PBE0-D3(BJ)/SMD//B3LYP-D4 predicts that the aqueous cleavage of the Si-N bond of Si(NH2)3-N(CH3)2 (a cluster model of SiCN) by HF (3 further explicit waters, etchant at 1 mol/L, associative path) (remark: this method missed its lab check; ωB97M-V's Si-N barriers are far below those from measured etch rates) has a Gibbs energy of activation at 25 °C taken as the largest increase from the reactants or any preceding minimum of 31.4 kJ/mol and a log10 of the Eyring rate constant per bond (s⁻¹) at 25 °C and 1 M etchant of 7.3. ωB97M-V/SMD//B3LYP-D4 gives the aqueous cleavage of the Si-N bond of Si(NH2)(OH)2-NH2 (a cluster model of silicon nitride) by water (3 further explicit waters, in pure water, an alternative to the lowest path found, associative path) (remark: this method missed its lab check; ωB97M-V's Si-N barriers are far below those from measured etch rates) a Gibbs energy of activation at 25 °C taken as the largest increase from the reactants or any preceding minimum of 61.5 kJ/mol. LC-ωPBE-D3(BJ)/SMD//B3LYP-D4 predicts that Si-C bond breaking by aqueous F⁻ etchant on SiC or SiCO (both represented by the Si(OH)3-CH2SiH3 cluster) (4 further explicit waters, etchant at 1 mol/L, associative path) (remark: this method missed its lab check) has a Gibbs energy of activation at 25 °C taken as the largest increase from the reactants or any preceding minimum of 155.4 kJ/mol and a log10 of the Eyring rate constant per bond (s⁻¹) at 25 °C and 1 M etchant of -14.4. LC-ωPBE-D3(BJ)/SMD//B3LYP-D4 gives the aqueous oxidation of the Si-Si bond of SiH-Si under the dimer of a nine-atom cage cut from Si(100) and capped with H (a cluster model of silicon) by HO2⁻ (3 further explicit waters, etchant at 1 mol/L, multistep oxidation) (remark: this method missed its lab check) a Gibbs energy of activation at 25 °C taken as the largest increase from the reactants or any preceding minimum of 75.3 kJ/mol and a log10 of the Eyring rate constant per bond (s⁻¹) at 25 °C and 1 M etchant of -0.4. r2SCAN-D4/SMD//B3LYP-D4 gives the aqueous cleavage of the Ga-O bond of [Ga(OH)3-OSi(OH)3]⁻ (a cluster model of a silicate of Ga) by acid hydrolysis with H3O⁺ (3 further explicit waters, etchant at 1 mol/L, hydrolysis) (remark: this method missed its lab check; the metal has fewer neighbors than in many solids, so may react far more easily than its film; the metal may hold too few waters; ωB97M-V's barriers on metals are below measured ones; forms with a further bridge, which can be much lower, were left out) a Gibbs energy of activation at 25 °C taken as the largest increase from the reactants or any preceding minimum of 33.2 kJ/mol and a log10 of the Eyring rate constant per bond (s⁻¹) at 25 °C and 1 M etchant of 7.0. ωB97M-V/C-PCM//B3LYP-D4 gives the aqueous reaction of H2O2 with GeH2F-GeH3 (a model cluster for germanium) that oxidizes the Ge–Ge bond (3 further explicit waters, etchant at 1 mol/L, an alternative to the lowest path found, one-step oxidation) (remark: this method missed its lab check; ωB97M-V's barriers for Ge and SiGe are far above those from measured etch rates) a Gibbs energy of activation at 25 °C taken as the largest increase from the reactants or any preceding minimum of 138.1 kJ/mol. PBE0-D3(BJ)/SMD//B3LYP-D4 gives cleavage of the Si–C bond of Si(OSiH3)3–CH3, a molecular model of a low-κ organosilicate dielectric, by a pair of HF molecules in water (3 further explicit waters, etchant at 1 mol/L, its parts already together, an alternative to the lowest path found, associative path) (remark: this method missed its lab check) a Gibbs energy of activation at 25 °C taken as the largest increase from the reactants or any preceding minimum of 183.7 kJ/mol. PBE0-D3(BJ)/SMD//B3LYP-D4 gives the aqueous cleavage of the Si-O bond of Si(OSiH3)(OH)2-OSiH3 (a cluster model of SiO2) by OH⁻ with N(CH3)4⁺ (3 further explicit waters, etchant at 1 mol/L, its parts already together, associative path) (remark: this method missed its lab check) a Gibbs energy of activation at 25 °C taken as the largest increase from the reactants or any preceding minimum of 63.3 kJ/mol and a log10 of the per-bond transition state theory rate in s⁻¹ at 25 °C with 1 M preformed etchant complex of 1.7. ωB97M-V/C-PCM//B3LYP-D4 gives Si–N bond cleavage in the silicon nitride cluster model Si(NHSiH3)3-NH2 by HF with HCl in aqueous solution (3 further explicit waters, etchant at 1 mol/L, its parts already together, associative path) (remark: this method missed its lab check; ωB97M-V's Si-N barriers are far below those from measured etch rates) a Gibbs energy of activation at 25 °C taken as the largest increase from the reactants or any preceding minimum of 38.7 kJ/mol and a log10 of the per-bond transition state theory rate in s⁻¹ at 25 °C with 1 M preformed etchant complex of 6.0. LC-ωPBE-D3(BJ)/SMD//B3LYP-D4 predicts that the aqueous cleavage of the Si-O bond of SiH2(OSiH3)-OSiH3 (a cluster model of hydrogen silsesquioxane) by HF (3 further explicit waters, etchant at 1 mol/L, associative path) (remark: this method missed its lab check) has a Gibbs energy of activation at 25 °C taken as the largest increase from the reactants or any preceding minimum of 50.9 kJ/mol and a log10 of the Eyring rate constant per bond (s⁻¹) at 25 °C and 1 M etchant of 3.9. LC-ωPBE-D3(BJ)/SMD//B3LYP-D4 predicts that the aqueous cleavage of the Si-Si bond of SiH(OSiH3)2-SiH3 (a cluster model of silicon's native oxide) by HF (3 further explicit waters, etchant at 1 mol/L, associative path) (remark: this method missed its lab check) has a Gibbs energy of activation at 25 °C taken as the largest increase from the reactants or any preceding minimum of 100.6 kJ/mol and a log10 of the Eyring rate constant per bond (s⁻¹) at 25 °C and 1 M etchant of -4.8. r2SCAN-D4/SMD//B3LYP-D4 gives the aqueous cleavage of the Si-O bond of Si(OSiH3)2(SiH3)-OSiH3 (a cluster model of silicon's native oxide) by water (helped by H3PO4) (3 further explicit waters, etchant at 1 mol/L, an alternative to the lowest path found, associative path) (remark: this method missed its lab check) a Gibbs energy of activation at 25 °C taken as the largest increase from the reactants or any preceding minimum of 97.3 kJ/mol. ωB97M-V/SMD//B3LYP-D4 predicts that the aqueous cleavage of the Si-O bond of Si(OH)-O at a corner of the prism Si6O9, on the edge between its two triangles, whose other corners bear H (a cluster model of SiO2) by HF with H3O⁺ (3 further explicit waters, etchant at 1 mol/L, its parts already together, associative path) (remark: this method missed its lab check) has a Gibbs energy of activation at 25 °C taken as the largest increase from the reactants or any preceding minimum of 69.2 kJ/mol and a log10 of the per-bond transition state theory rate in s⁻¹ at 25 °C with 1 M preformed etchant complex of 0.7. PBE0-D3(BJ)/SMD//B3LYP-D4 predicts that the aqueous cleavage of the Hf-N bond of Hf(NH2)3-NHHf(NH2)3 (a cluster model of a nitrogen-rich nitride of Hf) by H3PO4 (3 further explicit waters, etchant at 1 mol/L, an alternative to the lowest path found, a path on which the metal first binds the new group) (remark: this method missed its lab check; the metal has fewer neighbors than in many solids, so may react far more easily than its film; the metal may hold too few waters; ωB97M-V's barriers on metals are below measured ones; forms with a further bridge, which can be much lower, were left out) has a Gibbs energy of activation at 25 °C taken as the largest increase from the reactants or any preceding minimum of 86.9 kJ/mol. DLPNO-CCSD(T)/CBS//B3LYP-D4 plus ωB97M-V/SMD solvation gives hydrolytic Si–N scission by the acid H3O⁺(aq) in a Si(OH)3-NH2 cluster representing silicon nitride (2 further explicit waters, etchant at 1 mol/L, associative path) (remark: this method missed its lab check; ωB97M-V's Si-N barriers are far below those from measured etch rates) a Gibbs energy of activation at 25 °C taken as the largest increase from the reactants or any preceding minimum of 37.3 kJ/mol and a log10 of the Eyring rate constant per bond (s⁻¹) at 25 °C and 1 M etchant of 6.3. LC-ωPBE-D3(BJ)/SMD//B3LYP-D4 predicts that the aqueous cleavage of the Ge-O bond of Ge(OH)3-OSiH3 (a cluster model of SiGe's oxide) by two HF (3 further explicit waters, etchant at 1 mol/L, its parts already together, an alternative to the lowest path found, associative path) (remark: this method missed its lab check) has a Gibbs energy of activation at 25 °C taken as the largest increase from the reactants or any preceding minimum of 47.2 kJ/mol.